Simulation summary

Task: estimate the RPBE//rev-vdW-DF2 result for CH3CH2OH* dissociation to CH2CH2OH* and H* on the Mo(110) surface at a Cp precoverage of 2.3 nm⁻² (A = 1.75 nm²) (remark: the clean surface's cell may differ in width).
Answer: energy of the transition state less that on the clean surface, both relative to the gas 0.61 eV

Q: What does rev-vdW-DF2 give for the reaction Rh(EtCp)(chd)* → Rh(chd)* + (EtCp)* on Rh(211) precovered with 11.2 H per nm² (1.78 nm² cell, chd: 1,3-cyclohexadiene) (remark: this method missed its lab check on clean surfaces' barriers; the saddle has no imaginary mode on a rigid slab; an earlier saddle may be higher; it binds differently on the clean surface; the clean surface's value is doubtful)?
A: The energy of the transition state less that on the clean surface, both relative to the gas is 0.79 eV.

Q: What does RPBE//rev-vdW-DF2 give for the reaction Ru(cymene)(tmm)* → Ru(cyclo[C(C(CH3)2)CHCHC(CH3)CHCH])(tmm)* + H* on Ru(0001) precovered with 7.5 NH per nm² (1.59 nm² cell, cymene: p-cymene, tmm: trimethylenemethane) (remark: the layer has a lower arrangement that the search missed; it binds differently on the clean surface)?
A: The energy of the transition state less that on the clean surface, both relative to the gas is 1.88 eV.